At the rSCAN level, CoO4V (space group Cmmm) (remark: doubtful) shows a density of states within about 0.2 eV of the Fermi level of 0.375 states/eV per atom.